{"compound": "Ti4Ir2Co4NiPtAl4", "space_group": "#121", "system": "-2% uniaxial strain along [001]", "method": "DFT-r2SCAN", "avg. transverse strain εT [%]": 0.673}
{"compound": "ordered Cd0.5Zn0.5Te", "space_group": "#115", "system": "+2% uniaxial strain along [110]", "method": "DFT-HSE06", "avg. transverse strain εT [%]": -0.730}
{"compound": "dizirconium silicide (Zr2Si)", "space_group": "#140", "system": "-1.2% uniaxial strain along [110]", "method": "DFT-r2SCAN", "avg. transverse strain εT [%]": 0.282}
{"compound": "UNi2B2C", "space_group": "#139", "system": "+2.25% uniaxial strain along [110]", "method": "DFT-PBEsol", "avg. transverse strain εT [%]": -0.582}